First-principles data

Compound; Symmetry; Functional; Remark; Result; measured
LaMoO4; Cmcm; r²SCAN+U; -; theoretical minimum direct band gap 1.63 eV; -
rubidium barium lead sulfide (Rb2BaPb2S4); No. 12; HSE06 hybrid DFT; -; "theoretical minimum direct band gap 1.88 eV; theoretical SOC-corrected band gap 1.71 eV; theoretical SOC-corrected minimum direct gap 1.73 eV"; -
praseodymium bromide (Pr2Br5); No. 11; HSE06 hybrid DFT; 4f levels left out; theoretical minimum direct band gap 1.07 eV; -
TlW(PO4)2; P-1; HSE06 hybrid DFT; -; theoretical minimum direct band gap 1.58 eV; -
KMgPO4·H2O; Pmn21; HSE06 hybrid DFT; -; "theoretical minimum direct band gap 6.97 eV; theoretical SOC-corrected band gap 6.95 eV"; -
potassium thallium indium chloride (KTlIn2Cl8); No. 82; HSE06 hybrid DFT; -; "theoretical minimum direct band gap 4.71 eV; theoretical SOC-corrected band gap 4.53 eV; theoretical SOC-corrected minimum direct gap 4.62 eV"; -
francium sodium iridium oxide (Fr2Na2IrO4); No. 12; HSE06 hybrid DFT; -; theoretical minimum direct band gap 2.12 eV; -
calcium manganese oxide (Ca2MnO3); No. 164; HSE06 hybrid DFT; -; theoretical minimum direct band gap 4.37 eV; -
MgZnTi2O6; R3; HSE06 hybrid DFT; -; "theoretical minimum direct band gap 5.03 eV; theoretical SOC-corrected band gap 4.97 eV"; -
potassium rhodium fluoride (K3RhF6); No. 12; HSE06 hybrid DFT; -; "theoretical minimum direct band gap 4.72 eV; theoretical SOC-corrected band gap 4.62 eV; theoretical SOC-corrected minimum direct gap 4.62 eV"; -
NaWSbO6; No. 74; HSE06 hybrid DFT; -; "theoretical minimum direct band gap 4.45 eV; theoretical SOC-corrected band gap 4.26 eV; theoretical SOC-corrected minimum direct gap 4.34 eV"; -
nickel(II) iodate (Ni(IO3)2); No. 4; HSE06 hybrid DFT; -; "theoretical minimum direct band gap 4.44 eV; theoretical SOC-corrected band gap 4.28 eV"; -
silver copper oxide (AgCuO2); No. 14; HSE06 hybrid DFT; -; "theoretical minimum direct band gap 1.37 eV; theoretical SOC-corrected band gap 0.96 eV; theoretical SOC-corrected minimum direct gap 1.36 eV"; -
magnesium zirconium nitride (MgZrN2); No. 62; HSE06 hybrid DFT; -; "theoretical minimum direct band gap 2.49 eV; theoretical SOC-corrected band gap 2.42 eV"; -
LiLa3GeS7; P63; HSE06 hybrid DFT; -; "theoretical minimum direct band gap 3.04 eV; theoretical SOC-corrected band gap 2.83 eV"; band gap = 3.02 eV (hexagonal)
gallium zirconium iodide (Ga2ZrI6); No. 148; HSE06 hybrid DFT; -; "theoretical minimum direct band gap 1.70 eV; theoretical SOC-corrected band gap 1.64 eV; theoretical SOC-corrected minimum direct gap 1.67 eV"; -
barium magnesium aluminum nitride (BaMg2Al2N4); No. 8; HSE06 hybrid DFT; -; "theoretical minimum direct band gap 3.57 eV; theoretical SOC-corrected band gap 3.35 eV"; -
potassium magnesium bromide (K4MgBr6); No. 167; HSE06 hybrid DFT; -; "theoretical minimum direct band gap 5.44 eV; theoretical SOC-corrected band gap 5.26 eV; theoretical SOC-corrected minimum direct gap 5.26 eV"; -
bismuth indium sulfide (Bi2In4S9); No. 11; HSE06 hybrid DFT; -; "theoretical minimum direct band gap 2.55 eV; theoretical SOC-corrected band gap 2.17 eV; theoretical SOC-corrected minimum direct gap 2.25 eV"; -
K2Pt(NO2)3Cl3; P21/m; HSE06 hybrid DFT; -; "theoretical minimum direct band gap 4.08 eV; theoretical SOC-corrected band gap 4.06 eV; theoretical SOC-corrected minimum direct gap 4.10 eV"; -
Sr2GeS8O28; No. 14; HSE06 hybrid DFT; -; "theoretical minimum direct band gap 5.73 eV; theoretical SOC-corrected band gap 5.73 eV"; -
RbErP2O7; No. 14; HSE06 hybrid DFT; 4f levels left out; theoretical minimum direct band gap 6.94 eV; -
ordered GaTeBr0.5Cl0.5; No. 8; HSE06 hybrid DFT; -; "theoretical minimum direct band gap 2.04 eV; theoretical SOC-corrected band gap 1.61 eV; theoretical SOC-corrected minimum direct gap 1.91 eV"; -
RbCdB3O6; No. 15; HSE06 hybrid DFT; -; "theoretical minimum direct band gap 5.58 eV; theoretical SOC-corrected band gap 5.51 eV"; -